DFT results

r2SCAN run on CaIr5P2 [Immm, #71] finished: colour CIELAB (L*) = 80, colour CIELAB (a*) = -3, colour CIELAB (b*) = 7, colour CIELAB (C*) = 8
r2SCAN run on La2MgMnSe5 [Cmc21] finished: mean electron mass = 0.69 electron masses
r2SCAN run on Sr2Ru2CP2 [C2/m, #12] finished: mean Bader charge (Sr) = 1.40 e, mean Bader charge (Ru) = -0.01 e, mean Bader charge (C) = -1.01 e, mean Bader charge (P) = -0.89 e
r2SCAN run on bismuth arsenate [Pmn21, #31] finished: field gradient Vzz (Bi) = -17.9 ×10²¹ V/m², field gradient's asymmetry (Bi) = 0.54, quadrupole coupling size (Bi) = 183 MHz, highest NQR line (Bi) = 29.7 MHz, field gradient Vzz (As) = 5.39 ×10²¹ V/m², field gradient's asymmetry (As) = 0.61
HSE06 run on BaAgF5 [P-1] finished: calculated least direct gap = 2.98 eV, calculated band gap with spin-orbit coupling = 2.98 eV
r2SCAN run on Ti3FeRh2Al3 [P-62m, #189] finished: net moment = 0.00 μB per atom
r2SCAN run on MgZr5Zn4 [P4/mmm] finished: permittivity at 633 nm (ε1) = 4.1, permittivity at 633 nm (ε2) = 29
r2SCAN+rVV10 run on ordered VTe0.5Se1.5 [P-6m2, #187] finished: volume = 21.9 Å³ per atom